DFT results

1. pristine aluminum (111) substrate, surface Al atom (bonded to 4 Al, and to 2 N of the adsorbate; 0.5 Å above the adsorbate-free surface's top heavy atom) beside the adsorbed product of the step N2H4 → NH2* + NH2* (N2H4 dissociates at its N-N bond), coverage 0.91 per nm²: r2SCAN+rVV10 (remark: the product may have lower forms) shortest Al-Al bond distance 2.85 Å, largest bond length d(Al–Al) 2.90 Å, r(Al_surf–N_ads) 2.00 Å